DFT results

1. In$_{4}$Ga$_{3}$O$_{9}$(AsO$_{4}$) (space group R-3, No. 148): r2SCAN+rVV10 energy of formation -1.85 eV/atom
2. (100) TaO surface (space group Pm-3m, No. 221): DFT-r2SCAN surface energy 1.82 J/m2
3. Rh$_{5}$IrSe$_{8}$ (space group P2/m, No. 10): DFT-r2SCAN energy of formation -0.47 eV/atom
4. rhombohedral HgTiO$_{3}$ (space group R3c, No. 161): DFT-r2SCAN volume 11.5 Å³/atom
5. (101) BaHfSe$_{3}$ surface (space group Pnma, No. 62): the study of adsorption in HSE06 (starting from r2SCAN+rVV10's structures) adsorption energy of CO by HSE06 -0.19 eV
6. LiAuAl (space group F-43m, No. 216): DFT-r2SCAN volume 18.1 Å³/atom
7. AlZr$_{3}$N$_{2}$ (space group P6$_{3}$/mmc, No. 194): DFT-r2SCAN energy of formation -1.44 eV/atom
8. TiNb$_{2}$C$_{3}$ (space group Immm, No. 71): DFT-r2SCAN energy of formation -0.78 eV/atom
9. Co2Ni5Ga4Sb4 (space group R-3m), (01-111) surface: DFT-r2SCAN (remark: on (0 1 −1 11), next to Co) barrier to splitting gaseous CH4 in r2SCAN 0.58 eV, transition-state energy for splitting CH4 in r2SCAN 0.58 eV, energy of CH4's fragments side by side in r2SCAN 0.33 eV
10. In$_{4}$Ga$_{8}$O$_{15}$(AsO$_{4}$)$_{2}$ (space group P321, No. 150): DFT-HSE06 calculated least direct gap 2.92 eV, calculated band gap with spin-orbit coupling 2.72 eV
11. Sc$_{6}$Hf$_{4}$C$_{8}$Bi (space group P2/m, No. 10), temperature: 900, phases: crystal: DFT-r2SCAN volume of the crystal at 900 K, by ab initio dynamics 15.84 Å³ per atom
12. TlLa$_{15}$In$_{15}$IrO$_{48}$ (space group P1, No. 1): r2SCANh calculated band gap 1.65 eV
13. (110) Heusler LiNi$_{2}$Ge surface: DFT-r2SCAN adsorption energy of whole H2O in r2SCAN -0.63 eV
14. TlIn$_{4}$Al$_{6}$IrO$_{18}$ (space group P-31m, No. 162): r2SCANh calculated band gap 1.78 eV
15. Ba$_{2}$ZnAlF$_{9}$ (space group Pnma, No. 62): G₀W₀@r2SCAN (with r2SCAN's spin-orbit coupling added) calculated least direct gap by G0W0 with spin-orbit coupling 10.45 eV, calculated excess of the least direct gap over the band gap by G0W0 with spin-orbit coupling 0.06 eV
16. (010) Ag$_{2}$HgGeTe$_{3}$Se surface (space group Cm, No. 8): DFT-r2SCAN adsorption energy of whole CH4 in r2SCAN -0.11 eV